Simulation summary

Q: What does r2SCAN on r2SCAN+rVV10 geometries give for intact adsorbed SiCl2 on am-SiO2 with a surface OH concentration of 4.1 per nm² (adsorbed at an areal density of 0.69/nm²) (remark: one small patch, and a learned potential made the glass; the surface is metastable, as it has a lower form; at best metastable, as a reacted form is lower)?
A: The ΔVL on adsorption with respect to the adsorbate-free substrate is 0.49 eV.